PBEsol run on NiO in R3̄m, neutral hydrogen interstitial, 28-atom cell (remark: doubtful: the moment doesn't fit the electron count, so bands are partly filled on this k-mesh) finished: net spin magnetic moment per cell = 0.803 μ_B, maximum spin magnetic moment on a single atom = 1.261 μ_B
PBE+D3 run on t-BaF₄Sn, bismuth substitutional on tin, 1 in 4 (remark: doubtful) finished: net spin magnetic moment per cell = 0.331 μ_B, maximum spin magnetic moment on a single atom = 0.098 μ_B
LAK run on Si2N2O in Cmc21, Ga substituting for Si, 1 in 12 finished: net spin magnetic moment per cell = 0.951 μ_B, maximum spin magnetic moment on a single atom = 0.128 μ_B
PBE+rVV10L run on As₂Te₃, sulfur substitutional on arsenic (6-fold site) in a sheet, 1 in 12 (remark: doubtful) finished: net spin magnetic moment per cell = 0.365 μ_B, maximum spin magnetic moment on a single atom = 0.053 μ_B
PBE run on Si4Ge3Sn in Pm, neutral Si vacancy (site 3 of 4), under +0.75% of biaxial strain in the (100) plane (on the ordered crystal's own axes), 32-atom cell (remark: doubtful) finished: net spin magnetic moment per cell = 0.370 μ_B, maximum spin magnetic moment on a single atom = 0.065 μ_B
LDA run on HfSnS4 in P-3m1, As substituting for S (next to 3 Hf), 1 in 16 (remark: doubtful) finished: net spin magnetic moment per cell = 0.007 μ_B, maximum spin magnetic moment on a single atom = 0.001 μ_B
PBEsol run on PbFCl-type BrFSr, tellurium substitutional on bromine, 1 in 8 finished: net spin magnetic moment per cell = 1 μ_B, maximum spin magnetic moment on a single atom = 0.511 μ_B
PBEsol run on Mg₂S₄SeZn₃ in Cm, neutral magnesium vacancy (next to 3 S and 1 Se), 30-atom cell (remark: doubtful: the moment doesn't fit the electron count, so bands are partly filled on this k-mesh) finished: net spin magnetic moment per cell = 0.520 μ_B, maximum spin magnetic moment on a single atom = 0.105 μ_B